TmPtSb (space group F-43m), Sb vacancy by r2SCAN with HSE06 band edges => no-phonon line energy for hole trapping by the defect in charge state -1 0.35 eV, structural relaxation energy after a defect of charge -1 captures a hole 0.06 eV, vertical emission energy for radiative hole capture by the -1 state 0.30 eV, emission FWHM at 300 K for hole capture in charge state -1 0.13 eV
β-SeO₂, hydrogen interstitial (Hᵢ) by r2SCAN+rVV10 with HSE06 band edges (remark: The perfect crystal gains by a distortion that a defect or a carrier set off in another calculation, so it is probably unstable at 0 K, and these numbers are for the undistorted form) => no-phonon line energy for hole trapping by the defect in charge state 0 3.23 eV, structural relaxation energy after a defect of charge 0 captures a hole 1.66 eV, average vibrational quantum for hole capture by a center of charge 0 40 meV, lower limit on the Huang–Rhys factor for hole capture by a center of charge 0 41.2, classical barrier ΔEb for non-radiative hole capture in the 0 charge state 0.37 eV, vertical emission energy for radiative hole capture by the 0 state 1.57 eV
GaBaF₅ (space group P2₁2₁2₁), fluorine-site vacancy (VF), site 4a at 0.12 0.65 0.17 by r2SCAN with HSE06 band edges (remark: further charges may be stable) => no-phonon line energy for hole trapping by the defect in charge state -1 6.44 eV, structural relaxation energy after a defect of charge -1 captures a hole 2.38 eV, average vibrational quantum for hole capture by a center of charge -1 41 meV, lower limit on the Huang–Rhys factor for hole capture by a center of charge -1 58.5, classical barrier ΔEb for non-radiative hole capture in the -1 charge state 1.73 eV, vertical emission energy for radiative hole capture by the -1 state 4.06 eV
full-Heusler TiFe₂Si, titanium-site vacancy (VTi) by r2SCAN with HSE06 band edges => no-phonon line energy for hole trapping by the defect in charge state -4 1.10 eV, structural relaxation energy after a defect of charge -4 captures a hole 0.28 eV, average vibrational quantum for hole capture by a center of charge -4 24 meV, lower limit on the Huang–Rhys factor for hole capture by a center of charge -4 12.0, classical barrier ΔEb for non-radiative hole capture in the -4 charge state 0.59 eV, vertical emission energy for radiative hole capture by the -4 state 0.82 eV